Formula & Space group & System & Method & Remark & Magnetization M [μ_B/atom] \\
\hline
Co$_2$NiCu$_2$ & #166 & - & DFT (r2SCAN) & - & 0.85 \\
FeCo5 & P-62m & (10-10) surface, 11.1 Å film & hybrid DFT (HSE06) & doubtful: the cells may be in different spin or electronic states, so their differences needn't come from the stated change & 2.08 \\
EuC2 & I4/mmm & (100) surface, 9.5 Å film & DFT (r2SCAN) & - & 2.28 \\
NiCo$_2$Ge$_2$(11-20) & #187 & 3.9 Å film & DFT (r2SCAN) & not the ground state & 0.73 \\